Simulation summary

3C-carborundum (space group F-43m), substitutional Mn on the C site, charge state +1, 2 unpaired electrons, off-site Mn resembling a vacancy-interstitial pair, free-carrier scattering neglected, defect concentration 1 × 10²⁰ cm⁻³ by PBEsol (partly with r2SCAN force constants) + T-matrix and Boltzmann transport (remark: the same calculation in r2SCAN missed its lab check on dopants that give free carriers; the defect's scattering is probably a little low; leaves out scattering by the defect's spin or reorientation; may not be converged in the phonon mesh; from a small supercell, whose images affect the defect strongly) -> phonon heat conductivity at a temperature of 200 K 229 W/(m K), phonon heat conductivity at a temperature of 400 K 131 W/(m K), phonon heat conductivity at a temperature of 600 K 96.3 W/(m K)
wurtzite aluminum nitride (space group P63mc, #186), substitutional tungsten impurity at the aluminum site (W_{Al}), defect charge +3, conc. 1E20 cm-3, w/o free-carrier scattering, directional avg. by PBEsol (partly with r2SCAN force constants) + T-matrix and Boltzmann transport (remark: the same calculation in r2SCAN missed its lab check on dopants that give free carriers; the defect's scattering is probably a little low) -> phonon heat conductivity at a temperature of 200 K 99.7 W/(m K), phonon heat conductivity at a temperature of 400 K 68.3 W/(m K), phonon heat conductivity at a temperature of 600 K 53.3 W/(m K)
wurtzite indium nitride, substitutional magnesium impurity at the indium site (Mg_{In}), defect charge -1, conc. 1E20 cm-3, w/o free-carrier scattering, directional avg. by HSE06 (partly with r2SCAN force constants) + T-matrix and Boltzmann transport (remark: the same calculation in r2SCAN missed its lab check on dopants that give free carriers; the defect's scattering is probably a little low) -> phonon heat conductivity at a temperature of 200 K 110 W/(m K), phonon heat conductivity at a temperature of 400 K 56.2 W/(m K), phonon heat conductivity at a temperature of 600 K 38.1 W/(m K)
bixbyite indium oxide (space group Ia-3, #206), substitutional yttrium impurity at the indium site (Y_{In}), In site with C2 symmetry, neutral charge state, defect concentration 1 × 10²⁰ cm⁻³ by r2SCAN + T-matrix and Boltzmann transport (remark: this method missed its lab check) -> phonon heat conductivity at a temperature of 200 K 22.9 W/(m K), phonon heat conductivity at a temperature of 400 K 9.57 W/(m K), phonon heat conductivity at a temperature of 600 K 6.30 W/(m K)
zincblende indium phosphide (space group F-43m, #216), nickel interstitial defect (Ni_{i}), defect conc. 1E20/cm³, charge 0 by PBEsol (partly with r2SCAN force constants) + T-matrix and Boltzmann transport (remark: the same calculation in r2SCAN missed its lab check) -> phonon heat conductivity at a temperature of 200 K 27.7 W/(m K), phonon heat conductivity at a temperature of 400 K 15.2 W/(m K), phonon heat conductivity at a temperature of 600 K 10.5 W/(m K)
rhombohedral ZnInGaO4 (indium gallium zinc oxide) (space group R3m, #160), hydrogen interstitial defect (H_{i}), modeled as ordered, 1 x 10^20 defects per cm^3 of charge +1, ignoring phonon scattering by free carriers, mean over all directions by PBEsol (partly with r2SCAN force constants) + T-matrix and Boltzmann transport (remark: the same calculation in r2SCAN missed its lab check on dopants that give free carriers; the defect's scattering is probably a little low; the real, disordered material conducts heat much less well; rough, as an atom is too loosely held to be harmonic) -> phonon heat conductivity at a temperature of 200 K 25.8 W/(m K), phonon heat conductivity at a temperature of 400 K 12.5 W/(m K), phonon heat conductivity at a temperature of 600 K 8.36 W/(m K)
zincblende GeSi, substitutional bromine impurity at the germanium site (Br_{Ge}), ordered host, 1×10²⁰ defects per cm³ in charge state +1, excluding free-carrier scattering by HSE06 (partly with r2SCAN force constants) + T-matrix and Boltzmann transport (remark: the same calculation in r2SCAN missed its lab check on dopants that give free carriers; rough, as its electronic state depends on the k-points; the real, disordered material conducts heat much less well; rough, as an atom is too loosely held to be harmonic) -> phonon heat conductivity at a temperature of 200 K 49.2 W/(m K), phonon heat conductivity at a temperature of 400 K 29.6 W/(m K), phonon heat conductivity at a temperature of 600 K 22.8 W/(m K)
wurtzite zinc oxide (space group P63mc, #186), substitutional germanium impurity at the zinc site (Ge_{Zn}), defect charge +2, conc. 1E20 cm-3, w/o free-carrier scattering, directional avg. by HSE06 (partly with r2SCAN force constants) + T-matrix and Boltzmann transport (remark: the same calculation in r2SCAN missed its lab check on dopants that give free carriers; the defect's scattering is probably a little low) -> phonon heat conductivity at a temperature of 200 K 65.5 W/(m K), phonon heat conductivity at a temperature of 400 K 30.4 W/(m K), phonon heat conductivity at a temperature of 600 K 19.3 W/(m K)
cubic C (carbon) (space group Fd-3m, #227), hydrogen interstitial defect (H_{i}), uncharged, spin moment 1 μB per defect, 1e20 defects per cm³ by PBEsol (partly with r2SCAN force constants) + T-matrix and Boltzmann transport (remark: the same calculation in r2SCAN missed its lab check; leaves out scattering by the defect's spin or reorientation; from a small supercell, whose images affect the defect strongly) -> phonon heat conductivity at a temperature of 200 K 2630 W/(m K), phonon heat conductivity at a temperature of 400 K 858 W/(m K), phonon heat conductivity at a temperature of 600 K 609 W/(m K)
beta-gallium oxide (space group C2/m, #12), substitutional chlorine impurity at the oxygen site (Cl_{O}), orientation-averaged, 1×10²⁰ cm⁻³ defects in the +1 charge state, three-coordinate oxygen site bonded to two octahedral gallium atoms, without scattering by free carriers by HSE06 (partly with r2SCAN force constants) + T-matrix and Boltzmann transport (remark: the same calculation in r2SCAN missed its lab check on dopants that give free carriers; the defect's scattering is probably a little low) -> phonon heat conductivity at a temperature of 200 K 23.4 W/(m K), phonon heat conductivity at a temperature of 400 K 10.8 W/(m K), phonon heat conductivity at a temperature of 600 K 7.21 W/(m K)
diamond cubic Si (space group Fd-3m), In on Si's site, charge -1, no free-carrier scattering, 1e20 defects/cm³ by PBEsol (partly with r2SCAN force constants) + T-matrix and Boltzmann transport (remark: the same calculation in r2SCAN missed its lab check on dopants that give free carriers) -> phonon heat conductivity at a temperature of 200 K 87.0 W/(m K), phonon heat conductivity at a temperature of 400 K 48.5 W/(m K), phonon heat conductivity at a temperature of 600 K 34.2 W/(m K)
alpha-beryllium oxide, substitutional gallium impurity at the beryllium site (Ga_{Be}), defect charge +1, conc. 1E20 cm-3, w/o free-carrier scattering, directional avg. by PBEsol (partly with r2SCAN force constants) + T-matrix and Boltzmann transport (remark: the same calculation in r2SCAN missed its lab check on dopants that give free carriers; the defect's scattering is probably a little low) -> phonon heat conductivity at a temperature of 200 K 234 W/(m K), phonon heat conductivity at a temperature of 400 K 147 W/(m K), phonon heat conductivity at a temperature of 600 K 103 W/(m K)
zincblende gallium arsenide (space group F-43m, #216), substitutional titanium impurity at the gallium site (Ti_{Ga}), q = +1, defect density 1×10²⁰ cm⁻³, without phonon-carrier scattering by PBEsol (partly with r2SCAN force constants) + T-matrix and Boltzmann transport (remark: the same calculation in r2SCAN missed its lab check on dopants that give free carriers; the defect's scattering is probably a little low; from a small supercell, whose images affect the defect strongly) -> phonon heat conductivity at a temperature of 200 K 30.6 W/(m K), phonon heat conductivity at a temperature of 400 K 17.1 W/(m K), phonon heat conductivity at a temperature of 600 K 11.9 W/(m K)
α-Al2O3 (space group R-3c), C on Al's site, neutral, 1 unpaired electron, C relaxed off the site, 1e20 defects/cm³, averaged over directions by PBEsol (partly with r2SCAN force constants) + T-matrix and Boltzmann transport (remark: the same calculation in r2SCAN missed its lab check; leaves out scattering by the defect's spin or reorientation) -> phonon heat conductivity at a temperature of 200 K 54.0 W/(m K), phonon heat conductivity at a temperature of 400 K 22.1 W/(m K), phonon heat conductivity at a temperature of 600 K 14.6 W/(m K)
zincblende boron phosphide (space group F-43m, #216), copper interstitial defect (Cu_{i}), q = +1, defect density 1×10²⁰ cm⁻³, without phonon-carrier scattering by PBEsol (partly with r2SCAN force constants) + T-matrix and Boltzmann transport (remark: the same calculation in r2SCAN missed its lab check on dopants that give free carriers) -> phonon heat conductivity at a temperature of 200 K 274 W/(m K), phonon heat conductivity at a temperature of 400 K 139 W/(m K), phonon heat conductivity at a temperature of 600 K 98.8 W/(m K)
zincblende boron nitride, arsenic interstitial defect (As_{i}), q = +3, defect density 1×10²⁰ cm⁻³, without phonon-carrier scattering by r2SCAN + T-matrix and Boltzmann transport (remark: this method missed its lab check on dopants that give free carriers; the defect's scattering is probably a little low) -> phonon heat conductivity at a temperature of 200 K 346 W/(m K), phonon heat conductivity at a temperature of 400 K 195 W/(m K), phonon heat conductivity at a temperature of 600 K 173 W/(m K)
rutile GeO2 (space group P42/mnm), vacancy on Ge's site, charge -4, no free-carrier scattering, 1e20 defects/cm³, averaged over directions by PBEsol (partly with r2SCAN force constants) + T-matrix and Boltzmann transport (remark: the same calculation in r2SCAN missed its lab check on dopants that give free carriers; the defect's scattering is probably a little low; the change in the bonds probably reaches beyond the atoms calculated; a lower structure may have been missed; this charge state may not be the stable one) -> phonon heat conductivity at a temperature of 200 K 41.5 W/(m K), phonon heat conductivity at a temperature of 400 K 22.3 W/(m K), phonon heat conductivity at a temperature of 600 K 15.5 W/(m K)
zincblende indium arsenide (space group F-43m, #216), substitutional beryllium impurity at the indium site (Be_{In}), q = -1, defect density 1×10²⁰ cm⁻³, without phonon-carrier scattering by HSE06 (partly with r2SCAN force constants) + T-matrix and Boltzmann transport (remark: the same calculation in r2SCAN missed its lab check on dopants that give free carriers; the defect's scattering is probably a little low) -> phonon heat conductivity at a temperature of 200 K 27.2 W/(m K), phonon heat conductivity at a temperature of 400 K 14.4 W/(m K), phonon heat conductivity at a temperature of 600 K 9.49 W/(m K)
B1 magnesium oxide, substitutional phosphorus impurity at the oxygen site (P_{O}), uncharged, spin moment 1 μB per defect, 1e20 defects per cm³ by r2SCAN + T-matrix and Boltzmann transport (remark: this method missed its lab check; leaves out scattering by the defect's spin or reorientation; the change in the bonds probably reaches beyond the atoms calculated) -> phonon heat conductivity at a temperature of 200 K 45.8 W/(m K), phonon heat conductivity at a temperature of 400 K 26.7 W/(m K), phonon heat conductivity at a temperature of 600 K 18.6 W/(m K)
zincblende aluminum arsenide (space group F-43m, #216), silicon interstitial defect (Si_{i}), q = +2, defect density 1×10²⁰ cm⁻³, without phonon-carrier scattering by r2SCAN + T-matrix and Boltzmann transport (remark: this method missed its lab check on dopants that give free carriers; the defect's scattering is probably a little low) -> phonon heat conductivity at a temperature of 200 K 37.2 W/(m K), phonon heat conductivity at a temperature of 400 K 23.2 W/(m K), phonon heat conductivity at a temperature of 600 K 17.5 W/(m K)
zincblende gallium phosphide (space group F-43m, #216), substitutional antimony impurity at the gallium site (Sb_{Ga}), q = +2, defect density 1×10²⁰ cm⁻³, without phonon-carrier scattering by HSE06 (partly with r2SCAN force constants) + T-matrix and Boltzmann transport (remark: the same calculation in r2SCAN missed its lab check on dopants that give free carriers; the defect's scattering is probably a little low) -> phonon heat conductivity at a temperature of 200 K 91.6 W/(m K), phonon heat conductivity at a temperature of 400 K 49.3 W/(m K), phonon heat conductivity at a temperature of 600 K 33.9 W/(m K)
monoclinic ZrO2 (space group P21/c), Ga on Zr's site, charge -1, no free-carrier scattering, 1e20 defects/cm³, averaged over directions by HSE06 (partly with r2SCAN force constants) + T-matrix and Boltzmann transport (remark: the same calculation in r2SCAN missed its lab check on dopants that give free carriers; the defect's scattering is probably a little low; the host's anharmonic force constants fit less well than usual) -> phonon heat conductivity at a temperature of 200 K 14.3 W/(m K), phonon heat conductivity at a temperature of 400 K 7.37 W/(m K), phonon heat conductivity at a temperature of 600 K 5.25 W/(m K)
diamond-cubic germanium (space group Fd-3m, #227), yttrium at a substitutional site (Y_{Ge}), off-centre Y configuration, q = +1, n_def = 1 × 10^20 cm^-3, phonon–electron scattering omitted by r2SCAN + T-matrix and Boltzmann transport (remark: this method missed its lab check on dopants that give free carriers; rough, as an atom is too loosely held to be harmonic; sensitive to a small gap between the defect's levels) -> phonon heat conductivity at a temperature of 200 K 28.1 W/(m K), phonon heat conductivity at a temperature of 400 K 18.3 W/(m K), phonon heat conductivity at a temperature of 600 K 13.9 W/(m K)
cubic boron arsenide (space group F-43m, #216), phosphorus interstitial defect (P_{i}), q = -1, defect density 1×10²⁰ cm⁻³, without phonon-carrier scattering by PBEsol (partly with r2SCAN force constants) + T-matrix and Boltzmann transport (remark: the same calculation in r2SCAN missed its lab check on dopants that give free carriers; from a small supercell, whose images affect the defect strongly) -> phonon heat conductivity at a temperature of 200 K 176 W/(m K), phonon heat conductivity at a temperature of 400 K 100 W/(m K), phonon heat conductivity at a temperature of 600 K 78.2 W/(m K)